Calculated properties

## KAcSeTe (R3m)
DFT-PBEsol results
shear modulus (Hill average): 16.29 GPa
Young's modulus (Hill average): 40.87 GPa
elastic constant C11: 57.03 GPa
elastic constant C12: 17.81 GPa
elastic constant C13: 17.24 GPa

## TiPtHg (P4/nmm), +2.4% shear strain between [100] and [001]
DFT (LDA) results
density of states within about 0.2 eV of the Fermi level: 0.904 states/eV per atom
energy relative to the unstrained cell: 2.181 meV/atom
shear stress: 1.814 GPa

## Al6ScY (P-6m2, hexagonal)
PET-OMat-S (machine-learned potential) results
energy of formation: -0.40 eV/atom

## zinc-blende indium monophosphide (F-43m, cubic), -2.25% biaxial strain in the (110) plane, other dimensions held
CAM-B3LYP results
computed band gap: 4.01 eV
expt.: unstrained InP (sphalerite, F-43m): band gap = 1.35 eV (at Γ)

## TlLiRb2I4 (P2/m, monoclinic)
DFT (r2SCAN) results
hole mass (harmonic mean over directions): 1.050 m_e

## TlInK2I6 (R3, rhombohedral)
DFT (LDA) results
hole mass (harmonic mean over directions): 0.962 m_e

## Mg2AuGa3 (Pmm2)
PET-OMat-S (machine-learned potential) results
remark: doubtful: it relaxed to a cell whose proportions differ from the given one's by over 8%
shear modulus (Hill average): 11.51 GPa
Young's modulus (Hill average): 32.41 GPa
Poisson's ratio (Hill average): 0.408
longitudinal speed of sound in a polycrystal: 3.326 km/s
transverse speed of sound in a polycrystal: 1.309 km/s
elastic Debye temperature: 166.3 K

## Ir7Nb (Fm-3m, cubic)
DFT (LDA) results
computed band gap: 0.00 eV

## ordered Sc0.5Al0.5N (P3m1, trigonal), +2% biaxial strain in the (11-20) plane
PET-MAD-S 1.6 (machine-learned potential) results
energy relative to the unstrained cell: 8.688 meV/atom
mean in-plane stress, positive in tension: 5.639 GPa

## platinum diantimonide (Fm-3m, cubic)
MACE-MPA-0 (machine-learned potential) results
lowest optical phonon at the zone centre (negative if imaginary): 99.32 cm⁻¹

## ScK2H5 (P4/mmm, tetragonal)
DD-RSH-CAM results
computed smallest direct gap: 5.877 eV

## PbSnAu2Cu2O4 (C2, monoclinic)
PBEsol+D3(BJ)+U results
volume: 14.6 Å³/atom